{"compound": "Al3CuPd4", "space_group": "P4/mmm", "system": "neutral palladium on the aluminum site (Pd_Al) (14-fold site), 32-atom supercell, referenced to the pure elements", "method": "HSE06", "remark": "doubtful: it includes the strain energy of another functional's geometry", "formation energy [eV]": 1.34}
{"compound": "GeSi13C2", "space_group": "Cm", "system": "neutral silicon-site vacancy (V_Si) (site 3 of 10), 32-atom supercell, referenced to the pure elements", "method": "r²SCAN", "formation energy [eV]": 1.75}
{"compound": "Cu3KRb2As2", "space_group": "R-3m", "system": "neutral rubidium self-interstitial (Rb_i), 32-atom supercell, referenced to the pure elements", "method": "r2SCAN+SOC", "formation energy [eV]": 2.18}
{"compound": "Rh2Ti2Y", "space_group": "I4/mmm", "system": "neutral titanium-site vacancy (V_Ti), 25-atom supercell, referenced to the pure elements", "method": "GAM", "remark": "doubtful: it includes the strain energy of another functional's geometry", "formation energy [eV]": 1.93}
{"compound": "In5PtBa", "space_group": "P4/mmm", "system": "neutral barium-site vacancy (V_Ba), 28-atom supercell, referenced to the pure elements", "method": "r2SCAN+SOC", "formation energy [eV]": 2.14}
{"compound": "VTi2Si6", "space_group": "C222", "system": "neutral titanium-site vacancy (v_Ti), 36-atom supercell, referenced to the pure elements", "method": "PBEsol", "formation energy [eV]": 4.02}
{"compound": "Ir2PtNiAl4", "space_group": "P4mm", "system": "neutral Al vacancy (next to 6 Al, 4 Ir and 4 Pt), 32-atom cell, from the pure elements", "method": "r²SCAN", "formation energy [eV]": 2.02}
{"compound": "GaNi14Cr", "space_group": "P4/mmm", "system": "neutral nickel-site vacancy (V_Ni) (site 2 of 5), 32-atom supercell, referenced to the pure elements", "method": "PBEsol", "formation energy [eV]": 1.53}